Ge(100)-(2×1) with one Cl on each dimer atom and adsorbed SiH4 (coverage 0.78 × 10¹⁴ cm⁻², molecular state) was studied in r2SCAN+rVV10, where its Q_Bader(adsorbate), net equals 0.01 e and its vacuum energy level shift on adsorption equals 0.00 eV.
Ni3Sn (P63/mmc) was studied in r2SCAN meta-GGA (remark: not checked against measurements), where its areal ballistic conductance for transport normal to the (0001) plane equals 0.836 ×10¹⁵ S/m², its areal ballistic conductance for transport normal to the (10-10) plane equals 0.440 ×10¹⁵ S/m², its areal ballistic conductance for transport normal to the (11-20) plane equals 0.460 ×10¹⁵ S/m², its areal ballistic conductance for transport normal to the (10-11) plane equals 0.676 ×10¹⁵ S/m² and its mean ballistic G/A, averaged over all planes equals 0.592 ×10¹⁵ S/m².
Within r2SCAN meta-GGA, an O atom (bonded to 3 In and 1 Zn; 3.31 Å from the defect) at an O vacancy holding two H (charge +2; as one H on metal and a hydroxyl; the missing O was bonded to 1 In, 1 Ga and 1 Zn; nearest metals Ga at 1.6 Å, Zn at 2.0 Å, Zn at 3.0 Å, In at 3.0 Å and In at 3.6 Å) in a-InGaZnO4 (low density, 5.24 g/cc) (remark: not checked against measurements; a learned potential made the glass; without the cell's charged background, about 0.2 eV higher per unit of positive charge; with the core hole its sign may differ) is found to have an initial-state O 1s core-level binding energy shift relative to the O average in the defect-free film of 0.32 eV and an initial-state chemical shift of the O 1s XPS binding energy from the same atom's defect-free value of 0.33 eV.
Zn and W co-doped wurtzite AlN (25% and 8.33% of cation sites, respectively) (no applied stress, one quasirandom Al32Zn12W4N48 supercell, single-domain homogeneous reversal by way of the h-BN-type structure) was studied in DFT (PBEsol) (remark: not checked against measurements; an electronic state is unsure; a structure has almost no gap, so the k-mesh may be too coarse), where its activation barrier for ferroelectric switching equals 177.3 meV per formula unit and its energy difference between the reversed and initial states at fixed dopant positions equals 18.3 meV per formula unit.
Within HSE06 on r2SCAN geometries, an O atom (bonded to 2 In and 1 Zn; to 2 In, 1 Ga and 1 Zn without the defect; 2.61 Å from the defect) at an O vacancy holding one H (charge -1; as H on metal; the missing O was bonded to 2 In, 1 Ga and 1 Zn; nearest metals In at 1.5 Å, In at 1.8 Å, In at 2.6 Å, In at 2.8 Å and Ga at 3.4 Å) in amorphous In-Ga-Zn-O (In:Ga:Zn = 2:3:1) (remark: such values missed their lab check; a learned potential made the glass; metals trap two of the electrons, and in HSE06 such forms are almost never as stable as charge +1) is found to have a ¹⁷O quadrupole coupling constant (C_Q) of 4.76 MHz.
Nb on Ga's site in wurtzite GaN (P63mc) (charge +2, no free-carrier scattering, averaged over directions) was studied in r2SCAN + T-matrix and Boltzmann transport (remark: this method missed its lab check on dopants that give free carriers; the defect's scattering is probably a little low), where its critical defect density n_c for a 10% loss of lattice thermal conductivity (LTC) at 300 K equals 1.5e+19 cm^-3 and its critical defect density n_c for a 50% loss of lattice thermal conductivity (LTC) at 300 K equals 2.2e+20 cm^-3.
Within one-shot HSE06 on r2SCAN+rVV10 orbitals and geometries, a free-standing ZrO2 slab (parent phase: polar orthorhombic Pca21, orientation: (001), cation layers: 6) (P along [001], 1×2 supercell, 2 each of OH⁻ on the (+) polar surface and H⁺ on the (−) polar surface, Zr-site doping with 2 Al plus 1 O vacancy per 53 Å² supercell, Al in cation layer 1 counted from the (−) surface) (remark: the same calculation in r2SCAN+rVV10 missed its lab check; includes a lasting rearrangement of the host; the doped film is only metastable with the dopants in the middle) is found to have a dopant site energy relative to the mid-film position (negative = more stable) of -0.920 eV per Al.
Within r2SCAN+rVV10, the pristine monoclinic ZrO2(-111) slab after swapping 1.5 O atoms per nm² for 2 Cl atoms each (A = 1.33 nm² per surface cell) is found to have a change in vacuum level on surface modification, aligned to the potential in the slab interior of 0.68 eV.
Within PBEsol + Boltzmann transport with electron-phonon scattering, Heusler Ni2ZrIn (Fm-3m) (remark: the same calculation in r2SCAN missed its lab check) is found to have a resistivity due to electron-phonon scattering at 295 K of 45.1 μΩ·cm and a λ_mfp at 295 K, from ρλ/ρ_e-ph of 2.32 nm.
Bis(acetylacetonato)dicarbonylruthenium adsorbed on clean (001) surface of C54-type TiSi2 (slab cell with a surface area of 1.57 nm²) was studied in RPBE//r2SCAN+rVV10 (remark: not checked against measurements; a lower, reacted state exists; includes a rearrangement of the surface; the adsorbed molecule has a nearly broken bond; the slab has a lower form), where its energy of molecular adsorption, with negative values meaning bound equals -1.02 eV.
V_O defect in amorphous In-Zn oxide, In/Zn = 1/3 (E_F at CBM, ½O2 as reference state, 153-atom structure no. 2) was studied in HISS (remark: a learned potential made the glass; not checked against measurements), where its defect formation energy at the lowest-energy site, q = +2 equals 2.47 eV and its defect formation energy at the lowest-energy site, q = 0 equals 3.07 eV.
Within DFT-LDA, an α-In2Se3-type In2S3 monolayer (under -2% biaxial strain, relaxed from a polar initial structure, fourfold-coordinated metal at the bottom and sixfold-coordinated metal on top) (remark: not checked against measurements; another form is lower than the polar one) is found to have a lattice parameter a of 3.749 Å, a vertical centre-to-centre distance between the highest and lowest atoms of 6.43 Å, a height of the middle anion above the metals' mean of 0.377 Å, an out-of-plane 2D polarization (positive upward) of -13.75 pC/m, an electrostatic potential step ΔV (upper minus lower vacuum) of -1.553 V and a mean in-plane 2D stress (positive if tensile) of -2.49 N/m.
the aqueous-phase conversion of H3PO4 and SiF3(OS(O)2(OH)) to SiF3(OP(O)(OH)2) and H2SO4 (1 M undissociated species in pure water, implicit solvent only) was studied in DLPNO-CCSD(T)/CBS//B3LYP-D4 plus ωB97M-V/SMD solvation (remark: checked against only a few measurements), where its Gibbs free energy of reaction at 25 °C equals -25.6 kJ mol⁻¹.
Within LAK, orthorhombic GeHfMo (Pnma) (relaxed using the r2SCAN functional, b the shortest axis and c the longest) is found to have an average Fermi velocity of 4.53 ×10⁵ m/s.
an isolated Si⁰–Sr⁰ atom pair (minimum-energy electronic state among those found) was studied in scalar-relativistic r2SCAN, where its energy of the HOMO with the atoms 0.2 Å apart equals -2.49 eV, its energy of the HOMO with the atoms 0.25 Å apart equals -5.15 eV, its energy of the HOMO with the atoms 0.3 Å apart equals -4.75 eV, its energy of the HOMO with the atoms 0.35 Å apart equals -4.76 eV, its energy of the HOMO with the atoms 0.4 Å apart equals -4.51 eV and its energy of the HOMO with the atoms 0.45 Å apart equals -3.65 eV.
As at the Si position (As_Si) in 4H-CSi (4H structure, k site of the Si sublattice, defect charge +1, 1e20 defects per cm³, phonon-carrier scattering excluded) was studied in HSE06 (partly with r2SCAN force constants) + T-matrix and Boltzmann transport (remark: the same calculation in r2SCAN missed its lab check on dopants that give free carriers), where its mean inverse phonon lifetime at 2 THz from the defect mass difference alone equals 0.23 ns⁻¹, its mean inverse phonon lifetime at 3 THz from the defect mass difference alone equals 1.4 ns⁻¹, its mean inverse phonon lifetime at 4 THz from the defect mass difference alone equals 6.4 ns⁻¹, its mean inverse phonon lifetime at 6 THz from the defect mass difference alone equals 120 ns⁻¹, its mean inverse phonon lifetime at 8 THz from the defect mass difference alone equals 120 ns⁻¹ and its mean inverse phonon lifetime at 12 THz from the defect mass difference alone equals 55 ns⁻¹.
*BH3 → *BH2 + *H on Mo(110) predosed with oxygen to 10.7 atoms nm⁻² (lateral cell area: 1.12 nm²) was studied in optB88-vdW//rev-vdW-DF2 (remark: not checked against measurements; the layer rearranges into a higher form than its reference, and a lower one may exist; the layer rearranges into a lower form than its reference; the layer has a lower arrangement that the search missed), where its reaction energy at infinite separation of the adsorbed species equals -0.27 eV.
Within vdW-DF2, SiMe3(OH) adsorbed on bare Cu(111) (coverage 1.14 × 10¹⁴ cm⁻², molecular state) (remark: the same calculation in r2SCAN+rVV10 missed its lab check) is found to have an energy of adsorption, negative when adsorption is favorable of -0.46 eV.
Within rev-vdW-DF2, free-standing SnO monolayer with In at the Sn site (remark: such values missed their lab check) is found to have a (+1/0) thermodynamic transition level above the valence band edge of 0.24 eV, a (+1/0) thermodynamic transition level below the conduction band edge of 2.81 eV, an ε(+1/0) − E_vac of -5.35 eV, a (0/-1) thermodynamic transition level above the valence band edge of 1.21 eV, a (0/-1) thermodynamic transition level below the conduction band edge of 1.84 eV and an ε(0/-1) − E_vac of -4.37 eV.
Within HSE06 hybrid DFT, a vacancy on the In sublattice (V_In) in bixbyite In2O3 (charge -2, spin 1/2, on the In site with 6 O at a mean 2.19 Å, about C1 symmetry, nucleus: In with 6 O at 2.11 to 2.24 Å, 2.23 Å from the atom with the most spin) (remark: this charge is never the stable one; the isotropic part lacks core polarization) is found to have a smallest-magnitude principal value of the ¹¹⁵In hyperfine tensor of -141 MHz, an A(¹¹⁵In) principal value (second largest in magnitude) of -142 MHz and a largest-magnitude principal component of the indium-115 hyperfine interaction of -143 MHz.
Within scalar-relativistic LDA, an isolated B⁰–V⁰ atom pair (ΔE = E_pair − ΣE_atom, lowest electronic state identified) (remark: not checked against measurements) is found to have an interaction potential at an internuclear distance of 0.8 Å of 50.78 eV, an interaction potential at an internuclear distance of 0.9 Å of 28.08 eV, an interaction potential at an internuclear distance of 1 Å of 15.11 eV, an interaction potential at an internuclear distance of 1.1 Å of 7.704 eV, an interaction potential at an internuclear distance of 1.2 Å of 3.341 eV and an interaction potential at an internuclear distance of 1.3 Å of 0.537 eV.
the reaction Ni(PF3)4(g) + Al(C2H5)3(g) → NiAl(s) + 4 PF3(g) + 3 C2H4(g) + 3/2 H2(g) was studied in rev-vdW-DF2 (remark: this method missed its lab check, putting depositions too far uphill), where its ΔE_elec of reaction equals 3.25 eV, its reaction free energy at 200 °C with each gas at 1 bar equals -1.79 eV, its reaction free energy at 300 °C with each gas at 1 bar equals -2.70 eV and its reaction free energy at 400 °C with each gas at 1 bar equals -3.60 eV.
Within LDA on r2SCAN+rVV10 geometries, a free-standing (010) slab of antipolar orthorhombic (Pbca) Hf0.5Zr0.5O2 with 5 cation layers (clean slab, Hf and Zr on alternating planes, indexed to a 10.0 × 5.2 × 5.1 Å bulk cell) (remark: not checked against measurements) is found to have a surface energy per unit area (mean of both faces) of 1.9 J/m^2, a ΔE vs. bulk monoclinic (P21/c) of 637.9 meV per cation, a parent-crystal ΔE vs. bulk monoclinic (P21/c) of 26.8 meV per cation and a vacuum-level difference ΔE_vac between the two sides (absolute value) of 0.80 eV.
The band of the O-H stretch of weakly hydrogen-bonded OH bonded to Si (one mode per cell) at the reacting site after the step O-H* + SiHCl3 → O-SiHCl2* + HCl on amorphous SiO2 with 4.1 OH per nm² (1.5 nm² cell) was studied in r2SCAN+rVV10 (remark: such values missed their lab check in r2SCAN+rVV10; one small patch, and a learned potential made the glass; the product may have lower forms), where its ν̃_harm equals 3700 1/cm and its harmonic frequency with H replaced by D equals 2696 1/cm.
removal of a neutral NH2 fragment from SiCl3(NH2)⁺ in vacuum to leave SiCl3⁺ was studied in ωB97M-V//ωB97X-D3(BJ) (remark: not checked against measurements), where its reaction energy for dissociation at 0 K equals 2.46 eV.
the P21/c monoclinic phase of Hf0.25Zr0.75O2 with Ce dopants occupying 3.12% of cation sites (no applied stress, one SQS realization with cell contents Zr24Hf7CeO64) was studied in r2SCAN meta-GGA (remark: not checked against measurements), where its mean optical dielectric constant equals 4.85.
Within ωB97M-V/SMD//B3LYP-D4 with 12 explicit outer waters, the substitution of F⁻ for H2O in [CoF(H2O)5]⁺ to form [CoF2(H2O)4] in aqueous solution (remark: this method missed its lab check; the method's mean absolute error on like measurements is 1.8 log units) is found to have a log10 K_assoc at T = 25 °C of -2.1 and a standard Gibbs free energy change for the reaction at 25 °C of 12.1 kJ mol⁻¹.
Within ωB97M-V//ωB97X-D3(BJ), the gas-phase dissociation InMe3(OH2) → InMe3 + H2O (remark: not checked against measurements) is found to have a bond dissociation energy (BDE) at 0 K of 0.40 eV.
Within optB88-vdW//rev-vdW-DF2, the transformation of surface-bound Ti(NH3)I2 into surface-bound Ti(NH2)(HI)I on the nitrogen/titanium-terminated (100) face of TiN (remark: the same calculation in rev-vdW-DF2 missed its lab check; only an estimate, as no saddle converged; the top lies below the separated reactants or products) is found to have an activation energy from the adsorbed reactant of 1.04 eV.
Within ωB97M-V//ωB97X-D3(BJ), the gas-phase adduct of MoCl4 with NH3 preceding oxidative addition to form MoH(NH2)Cl4 (spin triplet) (remark: not checked against measurements) is found to have a ΔH_298 with respect to the isolated reactants of -108.7 kJ mol⁻¹.
Within transition-state theory on r2SCAN+rVV10, the reaction MoO2Br2 → MoO2Br* + Br* on amorphous TiO2 with 4.1 OH/nm² (1.46 nm² supercell, gas pressure 10 Pa) (remark: this method missed its lab check on sticking probabilities; one patch of a glass that a learned potential made; the saddle may be that of another motion; with estimated vibrations) is found to have a base-10 logarithm of the Arrhenius A factor for reaction from the adsorbed precursor state in s⁻¹ at 250 °C of 13.3 and a log k (base 10, k in s⁻¹) for the surface reaction from the adsorbed state at 250 °C of 10.1.
h-BN-like Al0.75Sc0.25N with 8.33% Y substitution on the cation sublattice, layers constrained to be planar (epitaxially strained to the (0001) plane of the wurtzite phase at +2% biaxial strain, single Al32Sc12Y4N48 SQS) was studied in r2SCAN+rVV10 (remark: not checked against measurements), where its ΔE relative to the wurtzite film equals 159.4 meV per formula unit.